First-principles data

Crystal & Symmetry & System & Method & Remark & Energy of substitution [eV] \\
\hline
Al2In2P3Sb & Pm & substitutional As impurity at the P site (AsP) (site 2 of 3), substituted fraction x = 1/12 & PET-OMat-S (machine-learned potential) & - & 0.1 \\
Ge3Si3N8 & P-6 & C substituting for N (next to 3 Ge), 1 in 16 & MACE-MPA-0+D3(BJ) (machine-learned potential) & - & 2.5 \\
Sc2AlN3 & Immm & Ti substituting for Sc, 1 in 10 & PET-OMAD-S (machine-learned potential) & - & 0.3 \\
ScLiS2 & R-3m & substitutional Cl impurity at the S site (ClS), substituted fraction x = 1/14 & DFT-PBEsol & doubtful: it includes the strain energy of another functional's geometry & 0.0 \\
ZrOS & P213 & Cl substituting for O, 1 in 8 & DFT-PBE & doubtful: it includes the strain energy of another functional's geometry & 4.7 \\
NiZnSb & F-43m & Fe substituting for Ni, 1 in 8 & DFT-PBEsol & - & 1.0 \\
PtSnSe4 & P-3m1 & substitutional Sb impurity at the Sn site (SbSn), substituted fraction x = 1/4 & rVV10 & - & 0.6 \\
sulvanite Cu3VS4 & P-43m & Sn substituting for V, 1 in 4 & MACE-MPA-0 (machine-learned potential) & - & 3.8 \\
Al2Fe6C & P4/mmm & substitutional Mn impurity at the Fe site (MnFe) (14-fold site), substituted fraction x = 1/24 & DFT-PBEsol & - & 0.0 \\
ScAlTa2O8 & Imm2 & F substituting for O (site 1 of 4), 1 in 24 & DFT-PBE & - & 0.8 \\
AlGa3P2Sb2 & Cm & substitutional Te impurity at the Sb site (TeSb) (next to 2 Al and 2 Ga), substituted fraction x = 1/8 & PET-OMAD-S (machine-learned potential) & - & -0.4 \\
Mg2GeSiN4 & Pc & substitutional S impurity at the N site (SN) (site 3 of 4), substituted fraction x = 1/16 & MACE-MPA-0 (machine-learned potential) & - & 1.9 \\
NiFeAs4 & R-3m & substitutional Co impurity at the Fe site (CoFe), substituted fraction x = 1/4 & PET-OMat-S (machine-learned potential) & - & -0.3 \\
WSiC2 & P6_3mc & substitutional Cr impurity at the W site (CrW), substituted fraction x = 1/8 & DFT-PBE & - & -0.1 \\
Pb3S2Se & P-1 & P substituting for S (site 3 of 3), 1 in 12 & DFT (r2SCAN) & doubtful & 1.9 \\
Sn2CdMgO6 & R3 & substitutional Sb impurity at the Cd site (SbCd), substituted fraction x = 1/4 & PET-OMat-S+D3(BJ) (machine-learned potential) & - & 1.1 \\